| Compound | Space group | System | Theory | Result |
|---|---|---|---|---|
| Y3ScO6 | R-3 | +1% uniaxial strain along [11-20] | MACE-MPA-0 (machine-learned potential) | strain energy per atom 0.772 meV per atom; longitudinal stress in uniaxial tension (+) or compression (−) 1.710 GPa |
| Rb2ZnGeSe4 | I-42m | -3% biaxial strain in the (100) plane | PET-MAD-S 1.6 (machine-learned potential) | strain energy per atom 11.31 meV per atom; average in-plane stress (tensile positive) -2.207 GPa |